Q: What does B2GP-PLYP-D3(BJ)//ωB97X-D3(BJ) give for the gas-phase dissociative ionization e⁻ + RhH(chd) → RhH + chd⁺ + 2 e⁻ (chd: 1,3-cyclohexadiene) (remark: not checked against measurements)?
A: The thermochemical threshold energy at 0 K is 10.48 eV.

Task: estimate the B2GP-PLYP-D3(BJ)//ωB97X-D3(BJ) result for the gas-phase dissociative electron attachment e⁻ + n-C4H10 → nPr⁻ + CH3 (parent molecule: butane) (remark: not checked against measurements).
Answer: thermochemical threshold energy at 0 K 3.79 eV